CdIn2F4 (space group No. 139) | LDA (VWN) | calculated bandgap: 1.32 eV
Al2Mg3Se6 (space group No. 146) | BLYP | calculated bandgap: 1.93 eV
PtNa2 (space group No. 225) | WC | calculated bandgap: 0.59 eV
TlGaSSe (space group P63mc), +1.2% biaxial strain in the (0001) plane | TPSSh (remark: doubtful) | calculated bandgap: 0.22 eV